{"formula": "LiCu2Pd2In", "sg": "Imm2", "case": "1 + 1 superlattice", "xc": "r²SCAN", "average distance between Pd and its 6 nearest neighbours [Å]": 2.602}